BiSbSTe2, sheet | HSE06 (remark: doubtful) | CBM depth below vacuum: 4.15 eV